compound, space group, case, theory, remark, formation energy [eV per atom]
lithium aluminum selenide LiAlSe2, No. 140, -, HSE06, doubtful: it includes the strain energy of another functional's geometry, -1.09
zirconium molybdenum silicide ZrMoSi, No. 189, -, PET-OMat-S (machine-learned potential), -, -0.66
titanium vanadium carbide TiV2C2, No. 71, -, HSE06, doubtful: it includes the strain energy of another functional's geometry, -0.80
Li2TeF6, No. 162, P-31m order with 33% unlike pairs, SevenNet-0 (machine-learned potential), doubtful: it relaxed to a cell whose proportions differ from the given one's by over 8%, -2.00
Al5GaNP3As2, No. 6, -, HSE06, -, -0.60
Ti-W-Ag-Cu compound Ti2W2AgCu5, No. 99, -, PBEsol, -, 0.11
rubidium ruthenium sulfide RbRuS2, No. 15, -, LDA, doubtful: it includes the strain energy of another functional's geometry, -0.84
Nb2MnSe4, C2/m, spins ferromagnetic, AM05, doubtful: it includes the strain energy of another functional's geometry, -0.74